Simulation summary

NBN on Rh(211)
functional: rev-vdW-DF2
shortest bond from adsorbate N to surface Rh: 1.95 Å
shortest bond from adsorbate B to surface Rh: 2.17 Å
longest N-B bond length within the adsorbate: 1.45 Å